r2SCAN+U run on CsFeK2O4 (Fmm2) finished: formation energy = -1.50 eV/atom
r²SCAN run on Cr3FeS6 (R-3) finished: volume = 17.6 Å³/atom
r²SCAN run on Al2Pt2Rb (I4/mmm) finished: formation energy = -0.60 eV/atom
a study of an altermagnet's splitting in HSE06 (with r2SCAN's k-mesh correction) run on Mg3Ni2O6 (C2) (remark: from a coarse k-mesh) finished: mean altermagnetic splitting in HSE06 = 0.061 eV
r2SCAN+U run on Fe2O8OsSc (Cmmm) finished: density = 6.00 g/cm³, energy above competing phases = 59 meV/atom
r2SCAN+rVV10 run on RbTlPb2S3 (P-1) finished: volume = 30.2 Å³/atom
HSEsol run on Cs2BiInBr6 (P21/c) finished: volume = 39.6 Å³/atom
r²SCAN run on Bi2Co3Zr2 (P-4m2) finished: largest atomic moment = 1.56 μB, magnetisation = 0.27 T, size of the spin polarisation at Fermi level = 57 %, lead of parallel spins over the best other order = 22 meV per magnetic atom